Computed values

1. reaction TiBr4(g) + 4 SiH3CH3(g) → TiSi2(s) + 2 SiBr2(g) + 4 H2(g) + 4 CH4(g): optB88-vdW//rev-vdW-DF2 (remark: this method missed its lab check, putting depositions too far uphill) ΔE_rxn (electronic) 1.96 eV, ΔG_rxn (200 °C, each gas at 1 bar) -0.74 eV, ΔG_rxn (300 °C, each gas at 1 bar) -1.29 eV, ΔG_rxn (400 °C, each gas at 1 bar) -1.85 eV
2. β-silicon nitride, Rh on the Si site, charge 0, spin 1/2, about Cs symmetry, nucleus: N with 2 Si at 1.71 to 1.72 Å and 1 Rh at 1.84 Å, 1.84 Å from the atom with the most spin: r²SCAN on HSE06 geometries (remark: in a test radical the isotropic part was over 25% off the all-electron value) ¹⁴N isotropic hyperfine coupling constant 16.4 MHz, axial part b of the ¹⁴N hyperfine interaction (A∥ = a_iso + 2b) 6.49 MHz
3. bare Cu2O(111), etch step *Cu + *OH + HBr(g) → *Cu-Br + H2O(g) (HBr turning OH into H2O; once the site has reacted with 1 HBr), 1.24 nm² cell: HSE06-D3(BJ)//r²SCAN+rVV10 (remark: not checked against measurements; a barrierless path may exist; a higher saddle may lie on the way; the saddle covers only a later part of the step; the surface is metastable, as it has a lower form) energy barrier from the adsorbed reactants to the transition state 0.22 eV, transition state energy ETS referenced to the free reactants -0.77 eV, ΔE_overall (maximum of later-state minus earlier-state energy, incl. desorption) 0.71 eV
4. aqueous reaction SiF3-NH2 + F⁻ (Si–N cleavage, SiN_x cluster model), with 3 extra explicit water molecules and 1 M etchant, via an associative route: LC-ωPBE-D3(BJ)/SMD//B3LYP-D4 (remark: this method missed its lab check; the change with temperature is unreliable; ωB97M-V's Si-N barriers are far below those from measured etch rates) per-bond log10 TST rate (rate in s⁻¹) for 1 M etchant at T = 80 °C 6.4
5. Pca2₁ HfO2 with Sr on 6.25% and Ta on 12.5% of the cation sites, 0 GPa, Hf26Ta4Sr2O64 quasirandom supercell, single configuration, single domain, 1-axis on the long axis, 3-axis on the polarization vector as defined from cubic fluorite: r²SCAN+rVV10 (remark: not checked against measurements) elastic modulus C44 88 GPa, elastic modulus C55 81 GPa, elastic modulus C66 120 GPa
6. gas-phase reaction of Ir(hfac)(CO) with CH3CH2I to give Ir(C2H5)(hfac)I(CO), hfac: hexafluoroacetylacetonate: transition-state theory with Eckart tunneling on PBE0-D3(BJ)//ωB97X-D3(BJ) (remark: the same calculation in ωB97M-V missed its lab check on rates; overstated, as the saddle lies below the reactants; may be far slower at low pressure; backside and radical paths weren't searched) base-10 logarithm of the limiting high-pressure rate constant k∞ in cm³ molecule⁻¹ s⁻¹ at 100 °C -9.7, base-10 logarithm of the limiting high-pressure rate constant k∞ in cm³ molecule⁻¹ s⁻¹ at 200 °C -9.6, base-10 logarithm of the limiting high-pressure rate constant k∞ in cm³ molecule⁻¹ s⁻¹ at 300 °C -9.7, base-10 logarithm of the limiting high-pressure rate constant k∞ in cm³ molecule⁻¹ s⁻¹ at 400 °C -10.0
7. monoclinic HfO2 [P21/c], Al on Hf's site next to Al on Hf's site, in its lowest form at each charge: HSE06 (remark: not checked against measurements) lowest eigenvalue of the elastic dipole tensor in charge state 0 (positive for lattice expansion) -28.7 eV, P2 (q = 0), elastic dipole tensor eigenvalue with P1 ≤ P2 ≤ P3 (positive for expansion) -11.8 eV, elastic dipole tensor, max. principal value (q = 0, > 0 for expansion) -0.4 eV
8. O vacancy with added NH near the interface of amorphous SiO2 on amorphous InGaZnO4, 3.3 Å into the a-InGaZnO4 from interface 1: HISS (remark: one site in one model; a metastable level in HSE06; the passivant doesn't stay bonded at the defect; includes a wider rearrangement of the stack; an unsure charge correction; its depth differs with its charge; the same calculation in HSE06 missed its lab check) E(+6/+5) − EV, with EV of amorphous InGaZnO4 1.99 eV, E(+5/+4) − EV, with EV of amorphous InGaZnO4 1.49 eV, E(+4/+3) − EV, with EV of amorphous InGaZnO4 2.47 eV
9. cubic aluminum antimonide [F-43m, No. 216], tensile loading in the [100] direction, uniaxial stress state: r²SCAN ΔV/V0 at 1% tensile strain 0.4 %, ΔV/V0 at 2.5% tensile strain 0.9 %, ΔV/V0 at 5% tensile strain 2.0 %, ΔV/V0 at 7.5% tensile strain 3.0 %, ΔV/V0 at 10% tensile strain 4.2 %, ΔV/V0 at 12.5% tensile strain 5.5 %
10. bare (111)-oriented aluminum surface, ordered monolayer of the phosphonic acid C10H6F17O3P (R-PO(OH)2 → RPO3* + H2, R = 1H,1H,2H,2H-perfluorodecyl), 1-molecule cell, 2.42 molecules/nm²: optB88-vdW on rev-vdW-DF2 geometries (remark: not checked against measurements; noisy by about 0.05 eV) substrate workfunction (WF) before SAM deposition 4.21 eV
11. H at the Σ13 (510) symmetric tilt grain boundary about [001] in bcc W, 1 solute atom per 0.77 nm²: RPBE (remark: the same calculation in r2SCAN missed its lab check) lowest segregation energy, referenced to an interstitial site in bulk W (negative values favour segregation) -1.19 eV
12. Ta2N [P-31m], He migration by the interstitial mechanism, in the slowest direction, along [001]: RPBE + harmonic transition-state theory on rescaled r²SCAN geometries and vibrations (remark: not checked against measurements; most of the impurity would be trapped at vacancies, so a measured diffusivity would be lower; reaching this path from the most stable site may cost more) log₁₀[D(100 °C)/(m² s⁻¹)] -14.1, log₁₀[D(400 °C)/(m² s⁻¹)] -10.8, log₁₀[D(800 °C)/(m² s⁻¹)] -9.2, diffusion activation energy Q (from the slope of the Arrhenius plot at 400 °C) 0.56 eV, log10 of the diffusion pre-exponential factor D0 (m²/s) at 400 °C -6.6
13. cubic gallium antimonide [F-43m, No. 216], Ge on Sb's site at the Ga core of the 30° Shockley partial, Burgers vector 1/6⟨112⟩, line along ⟨110⟩, glide plane (111), core structure: glide set, with its core atoms paired along the line, one defect per 17.3 Å of line: r²SCAN d_min(Ge–X) in bulk, X = any neighboring atom, charge state -1 2.46 Å, Lowdin charge of Ge, bulk defect in charge state -1 -0.10 e
14. 1T-hafnium disulfide [P-3m1, No. 164], Te on the S site: DD-RSH-CAM E(4+/0) - E_VBM 0.50 eV, E_CBM - E(4+/0) 1.57 eV
15. reaction Ru(cyclo[C(CH2CH2)CHCHCHCH])(dmpd)* → Ru(dmpd)* + cyclo[C(CH2CH2)CHCHCHCH]* on Ru(10-11), dmpd: 2,4-dimethylpentadienyl: harmonic transition-state theory on r²SCAN+rVV10//rev-vdW-DF2 (remark: the same calculation in rev-vdW-DF2 missed its lab check on barriers; an adsorbate's ring lies on the surface, and has nearly left its metal) decadic logarithm of the forward rate coefficient in s⁻¹ at 200 °C 10.0, decadic logarithm of the forward rate coefficient in s⁻¹ at 300 °C 10.5, decadic logarithm of the forward rate coefficient in s⁻¹ at 400 °C 10.9
16. amorphous In-Ga-Zn oxide (In:Ga:Zn = 4:1:1), O atom (bonded to 3 In and 1 Ga; to 2 In and 1 Ga without the defect; 3.50 Å from the defect) at an O vacancy (charge 0; the missing O was bonded to 4 In; nearest metals In at 1.8 Å, In at 2.1 Å, In at 2.2 Å, In at 2.8 Å and In at 3.5 Å): r²SCAN (remark: not checked against measurements; a learned potential made the glass; includes a lasting rearrangement of the glass; with the core hole its sign may differ) initial-state O 1s core-level shift (CLS) from the mean O binding energy in the defect-free film -0.24 eV, O 1s binding energy shift in the initial-state approximation, relative to the same atom without the defect -0.03 eV
17. Re adatom on free-standing O-doped 1H-TaS2 monolayer (one upper-face S replaced by O): r²SCAN+rVV10 on rev-vdW-DF2 geometries (remark: not checked against measurements; noisy, as this method makes the sheet falsely magnetic) permeation barrier through the sheet from the upper side, relative to the adsorption site where the atom lands 3.29 eV, activation energy for passing through the sheet from below, starting from the landing site 3.78 eV
18. F on O's site in amorphous In-Zn oxide (In:Zn = 2:1), mean over sites: HSE06 + transition-state theory with r²SCAN prefactors (remark: a learned potential made the glass; not checked against measurements; a lower hop is often missed; one hop doesn't show how mobile it is) log10 ν for the lowest-barrier F move to another site, ν in s⁻¹, q = +1, at 100 °C -3.8, log10 ν for the lowest-barrier F move to another site, ν in s⁻¹, q = +1, at 250 °C 1.2, log10 ν for the lowest-barrier F move to another site, ν in s⁻¹, q = +1, at 400 °C 3.9
19. substitutional Ni on Mo sites at the MoSi2(110)/TiN(111) interface (tetragonal MoSi2, Ti-terminated TiN), areal solute density 1/0.71 nm⁻², commensurate 4:9 surface cells, θ = 0.1°, ε(TiN) = 0.9%, 0.6%: GGA-PBEsol (remark: not checked against measurements; an idealized interface, with no sites tried inside the TiN) segregation energy at the most stable site, relative to a substitutional site in bulk MoSi2 (negative = favorable segregation) -2.13 eV
20. R3m-phase InGaZnO4 doped on the In site at Te/(Te + In) = 11.1 at.% (1.4×10²¹ Te atoms/cm³), gallium and zinc occupying different crystal layers, neutral dopant superlattice, r2SCAN cell parameters of the undoped host, site symmetry m (Cs), SOC excluded: LAK on r²SCAN geometries (remark: not checked against measurements; another form is close in energy, and other methods may prefer it) Ω_cell × rms electron–dopant matrix element Mkk′ for k and k′ 0.73 Å⁻¹ apart at 1.51 eV from the band edge 110 eV Å³
21. first transition state for oxidising the Zn-Te bond of the cluster Zn(OH)(H2O)2-TeH (modelling ZnTe) with H2O2 in water, 3 further explicit waters, etchant at 1 mol/L, multistep oxidation; at this point: Zn-O forms and H transfer: B3LYP-D4/C-PCM Zn–Te(leaving group) distance 2.606 Å, modulus of the imaginary frequency ωi 104 cm-1, incipient Zn–O bond length 2.495 Å, forming bond–leaving group bond angle 97 deg
22. zinc-blende aluminum arsenide [F-43m, No. 216], complex of O on the As site and an Al vacancy, charge -2, C3v symmetry, local vibrational mode: the 3rd highest of 4, in a phonon gap: r²SCAN (remark: its lab check passed, but had no case like this) harmonic wavenumber 270 cm-1, vibrational wavenumber in the harmonic approximation using a cell with 64 sites and a single k point 268 cm-1, ω_harm (¹⁶O→¹⁸O at defect O) 262 cm-1
23. product-complex minimum on the gas-phase potential energy surface for the protolysis MoH(O)2I + H2 → MoH2(O)2 + HI, spin multiplicity 1: ωB97X-D3(BJ) ΔS(298 K, 1 bar) relative to separated reactants -113.0 J/(mol K), Hirshfeld group charge Q of the atoms originating from the first reactant 0.03 e
24. a-InGaO (In:Ga = 1:1), O atom (bonded to 2 In and 1 Ga; 3.27 Å from the defect) at an O vacancy (charge +2; the missing O was bonded to 3 In; nearest metals In at 2.7 Å, In at 2.7 Å, Ga at 2.8 Å, In at 2.9 Å and In at 3.2 Å): HSE06 on r²SCAN geometries (remark: such values missed their lab check; a learned potential made the glass) ¹⁷O C_Q 5.59 MHz
25. a-WO3, reaction W-O + H2S → W-SH + H-O of one molecule with one W-O bond, at one 1.7 Å bond picked for a low product, with the attacked W bonded to 4 O, and the leaving O to 1 W: r²SCAN+rVV10 (remark: a learned potential made the glass; other bonds change too; its cells are open ones, with large voids) zero-point shift in the energy of the molecular precursor state at the bond (free gas and empty glass as reference) 0.09 eV
26. initially bare diamond(100), with symmetric dimers (2×1), after adsorbing 4.0 HF per nm², removal of one surface atom as CF2(g), in-plane supercell area: 1.01 nm2: r²SCAN+rVV10 (remark: not checked against measurements; an upper bound; r2SCAN+rVV10's magnetism here may be an artefact) removal energy at the easiest site found, with any ligands taken from the surface 8.40 eV
27. amorphous In-Ga oxide (In:Ga = 2:1), In atom (bonded to 5 O; 2.63 Å from the defect) at interstitial H (charge +1; as a hydroxyl; nearest metals Ga at 2.4 Å, In at 2.6 Å, Ga at 2.9 Å, In at 2.9 Å and In at 3.1 Å): HSE06 on r²SCAN geometries (remark: such values missed their lab check, which had only other elements; a learned potential made the glass) C_Q(¹¹⁵In) -210 MHz
28. F on O's site in amorphous In-Ga-Zn oxide (In:Ga:Zn = 3:2:1), mean over sites: DD-PBE0 (remark: a learned potential made the glass; not checked against measurements; a lower hop is often missed; one hop doesn't show how mobile it is) smallest single-hop migration energy barrier for F at charge +1 1.50 eV
29. amorphous In-Ga-Zn oxide (In:Ga:Zn = 3:1:1), O atom (bonded to 2 In and 1 Zn; 3.80 Å from the defect) at an O vacancy (charge 0; the missing O was bonded to 3 In and 1 Zn; nearest metals In at 1.8 Å, In at 2.1 Å, Zn at 2.4 Å, In at 2.4 Å and Ga at 2.9 Å): HSE06 on r²SCAN geometries (remark: such values missed their lab check; a learned potential made the glass) ¹⁷O C_Q 5.54 MHz
30. Pd_Nb in a-NbN, mean of the per-site values: PBEsol on r²SCAN geometries (remark: not checked against measurements; a learned potential made the glass; sites were chosen for an easy hop of the host's atom) solute–vacancy binding energy for an adjacent Nb vacancy (positive = attraction) -0.27 eV
31. clean (010)-oriented NiSi surface (Pnma convention, b shorter than a and c), C atom (bonded to H, O and 2 C; one of 4 alike) of intact adsorbed Ti(OiPr)4, coverage = 0.44/nm2: PBEsol ΔSCF on r²SCAN+rVV10 geometries (remark: its lab check passed, but had no case like this; the thin slab distorts; the surface is metastable, as it has a lower form; partly dissociated, with a bond stretched by over 18%) BE(C 1s) relative to the Fermi edge with single-line experimental calibration 286.65 eV
32. reaction Hf(CpH)Cl* → HfCl* + CpH* on Hf/N-terminated HfN(100): r²SCAN+rVV10//rev-vdW-DF2 (remark: the same calculation in rev-vdW-DF2 missed its lab check; DFT didn't follow the whole path) ETS − EIS, with the adsorbed reactant as initial state 1.52 eV